Calculated properties

We ran r2SCAN on CdZn4Te5 in No. 82 (temperature: 300) and found that its lattice thermal conductivity along the most conductive direction at 300 K (BTE, r2SCAN) is 8.26 W/mK, its average lattice thermal conductivity κL at 300 K without isotope scattering (Boltzmann transport equation, r2SCAN) is 8.19 W/mK, its relative weight of four-phonon processes in the scattering of heat-conducting phonons at 300 K (r2SCAN Boltzmann transport) is 16.5 %, its phonon mean free path at 50% cumulative lattice thermal conductivity at 300 K (BTE, r2SCAN) is 192.7 nm, its aa component of the lattice thermal conductivity tensor at 300 K (BTE with r2SCAN force constants) is 8.26 W/mK and its r2SCAN lattice thermal conductivity κL in the b direction at 300 K from the phonon Boltzmann equation is 8.26 W/mK. We ran r2SCAN on CuBe2GaS4 in No. 121 and found that its lattice thermal conductivity along the most conductive direction at 300 K (BTE, r2SCAN) is 21.41 W/mK. When Zn2SiS4 in No. 121 is calculated with r2SCAN, the lattice thermal conductivity along the most conductive direction at 300 K (BTE, r2SCAN) is 16.41 W/mK. When Zn2TeS in R3m is calculated with r2SCAN+rVV10, the lattice thermal conductivity along the most conductive direction at 300 K (BTE, r2SCAN) is 10.82 W/mK. We ran r2SCAN on YMoB4 in No. 55 (temperature: 300) and found that its lattice thermal conductivity along the most conductive direction at 300 K (BTE, r2SCAN) is 48.65 W/mK, its average lattice thermal conductivity κL at 300 K without isotope scattering (Boltzmann transport equation, r2SCAN) is 47.05 W/mK, its relative weight of four-phonon processes in the scattering of heat-conducting phonons at 300 K (r2SCAN Boltzmann transport) is 1.7 %, its phonon mean free path at 50% cumulative lattice thermal conductivity at 300 K (BTE, r2SCAN) is 209.5 nm, its aa component of the lattice thermal conductivity tensor at 300 K (BTE with r2SCAN force constants) is 42.67 W/mK and its r2SCAN lattice thermal conductivity κL in the b direction at 300 K from the phonon Boltzmann equation is 39.13 W/mK. When AgZn2GaTe4 in No. 121 is calculated with r2SCAN+rVV10, the lattice thermal conductivity along the most conductive direction at 300 K (BTE, r2SCAN) is 4.52 W/mK. When Cd2Si2SbAs3 in No. 5 is calculated with r2SCAN, the lattice thermal conductivity along the most conductive direction at 300 K (BTE, r2SCAN) is 6.22 W/mK. We ran r2SCAN on Zn2GeSe4 in No. 121 and found that its lattice thermal conductivity along the most conductive direction at 300 K (BTE, r2SCAN) is 9.22 W/mK.